Simulation summary

We ran r2SCAN on BaSrHfNbO₆ (F-43m) and found that its mass per unit volume is 7.09 g cm⁻³, its energy relative to competing phases is 54 meV/atom, its cohesion energy is 6.70 eV atom⁻¹ and its electronic DOS g(E_F) is 0.24 per eV per atom. When CaAl2O4 (Fd-3m) is calculated with r2SCAN, the mass per unit volume is 3.49 g cm⁻³, the energy relative to competing phases is 148 meV/atom and the cohesion energy is 6.13 eV atom⁻¹. When CaAl2O4 (P21/c) is measured, the density is 2.98 g/cm³ (printed as relative density). We ran r2SCAN+rVV10 on Na₂Sr₂Th₃N₆ (R-3m) and found that its mass per unit volume is 7.44 g cm⁻³, its energy relative to competing phases is 22 meV/atom and its cohesion energy is 5.46 eV atom⁻¹. We ran r2SCAN+rVV10 on PmCd₂F₇ (P-1) and found that its mass per unit volume is 6.56 g cm⁻³ and its energy relative to competing phases is 13 meV/atom. We ran r2SCAN on BaZnSi (I4₁md) and found that its mass per unit volume is 4.81 g cm⁻³, its cohesion energy is 3.10 eV atom⁻¹ and its electronic DOS g(E_F) is 0.127 per eV per atom. We ran r2SCAN on CsAu₄Sb₁₂ (Im-3) and found that its mass per unit volume is 8.17 g cm⁻³, its energy relative to competing phases is 46 meV/atom, its cohesion energy is 2.71 eV atom⁻¹ and its electronic DOS g(E_F) is 0.26 per eV per atom. When LaPtN (P4₂/mmc) is calculated with r2SCAN, the mass per unit volume is 10.47 g cm⁻³, the energy relative to competing phases is 209 meV/atom, the cohesion energy is 5.84 eV atom⁻¹ and the electronic DOS g(E_F) is 0.34 per eV per atom. When LiCuZnTe₂ (R3m) is calculated with r2SCAN, the mass per unit volume is 5.57 g cm⁻³, the energy relative to competing phases is 62 meV/atom and the cohesion energy is 2.84 eV atom⁻¹. When BaTi₃SbAs₃ (Fmmm) is calculated with r2SCAN+rVV10, the mass per unit volume is 5.99 g cm⁻³, the energy relative to competing phases is 87 meV/atom, the cohesion energy is 4.65 eV atom⁻¹ and the electronic DOS g(E_F) is 0.44 per eV per atom. We ran r2SCAN on Pt₂Bi₃ (R-3) and found that its mass per unit volume is 13.26 g cm⁻³, its energy relative to competing phases is 26 meV/atom, its cohesion energy is 3.89 eV atom⁻¹ and its electronic DOS g(E_F) is 0.50 per eV per atom. When Li₄Ca₃AlPN₆ (Cm) is calculated with r2SCAN, the mass per unit volume is 2.81 g cm⁻³, the energy relative to competing phases is 9 meV/atom and the cohesion energy is 4.30 eV atom⁻¹. When half-Heusler TaRuSb is calculated with r2SCAN+rVV10, the mass per unit volume is 11.61 g cm⁻³, the energy relative to competing phases is -118 meV/atom and the cohesion energy is 6.40 eV atom⁻¹. When AgPb7Al16Se16S16 (P2) is calculated with HSEsol, the mass per unit volume is 4.67 g cm⁻³. We ran r2SCAN on NaBiSiO₅ (C2/c) and found that its mass per unit volume is 5.53 g cm⁻³, its energy relative to competing phases is 44 meV/atom and its cohesion energy is 4.70 eV atom⁻¹. When NiTi(BO₃)₂ (R-3) is calculated with r2SCAN+U, the mass per unit volume is 4.15 g cm⁻³ and the energy relative to competing phases is -8 meV/atom. We ran r2SCAN on Na₇O₂(PO₄) (P2₁3) and found that its mass per unit volume is 2.58 g cm⁻³ and its cohesion energy is 3.89 eV atom⁻¹. We ran LDA on NaSc₇Zr₂N₁₀ (R3m) and found that its mass per unit volume is 4.83 g cm⁻³, its energy relative to competing phases is 45 meV/atom and its electronic DOS g(E_F) is 0.03 per eV per atom. We ran r2SCAN on Re₂C (P6₃/mmc) and found that its mass per unit volume is 18.48 g cm⁻³, its energy relative to competing phases is -30 meV/atom, its cohesion energy is 7.65 eV atom⁻¹ and its electronic DOS g(E_F) is 0.24 per eV per atom. When Pb₇PdCr₈O₃₂ (P1) is calculated with r2SCAN, the mass per unit volume is 5.81 g cm⁻³, the energy relative to competing phases is 21 meV/atom and the cohesion energy is 4.66 eV atom⁻¹. When Na₂BaPb₂TeSe₃ (R3m) is calculated with r2SCAN+rVV10, the mass per unit volume is 5.82 g cm⁻³, the energy relative to competing phases is 21 meV/atom and the cohesion energy is 3.55 eV atom⁻¹. When AgFeSe₂ (Pna2₁) is calculated with r2SCAN, the mass per unit volume is 5.54 g cm⁻³, the energy relative to competing phases is 9 meV/atom and the cohesion energy is 3.46 eV atom⁻¹. When Li2MgPtTi2O8 (P43212) is calculated with r2SCAN, the mass per unit volume is 5.07 g cm⁻³, the energy relative to competing phases is 21 meV/atom and the cohesion energy is 5.55 eV atom⁻¹. We ran HSE06 on Mg2FeO3 (P-3m1) and found that its mass per unit volume is 4.42 g cm⁻³ and its energy relative to competing phases is 3 meV/atom. We ran r2SCAN+rVV10 on NaC₇Bi₃ (P6/m) and found that its mass per unit volume is 6.45 g cm⁻³, its energy relative to competing phases is 53 meV/atom, its cohesion energy is 5.72 eV atom⁻¹ and its electronic DOS g(E_F) is 0.15 per eV per atom.